Computed values

crystal; space group; system; experiment; theory; remark; result
YAlO3; Pmc21; -; YAlO3 (Pnma): bulk modulus = 192 GPa; SevenNet-l3i5 (machine-learned potential); -; bulk modulus 147 GPa
Ti6Ru7Al16; Fm-3m; neutral point defect V_Al (13-fold site), 29-atom cell; -; r²SCAN; -; "mean outward shift of the defect site's first shell of neighbours -0.149 Å; largest shift of a host atom 0.793 Å"
MnRhCoZn; F-43m; neutral point defect Co_Mn, 32-atom cell, from the pure elements; -; r²SCAN; -; formation energy -0.1 eV
PtSe2; Pa-3; -; -; DFT-LDA; -; density of states within about 0.4 eV of the Fermi level 0.593 states/eV per atom
ScPtAg (001); P4/nmm; 8.7 Å film; -; r2SCAN+SOC; -; density of states within about 0.2 eV of the Fermi level 0.723 states/eV per atom
KCrS2O8; P-3; point defect N_O (4-fold site), 1 in 24; -; r2SCAN+rVV10; doubtful: the run may have ended in a false, metastable or unconverged electronic or spin state; net spin moment of the cell 10 μB
W4C3; R-3m; neutral point defect W_i, 28-atom cell, C-rich; -; GGA-PBEsol; -; formation energy 10.3 eV
CN; Pnnm; point defect Be_N, 1 in 16; -; rev-vdW-DF2; doubtful: it includes the strain energy of another functional's geometry; substitution energy 2.4 eV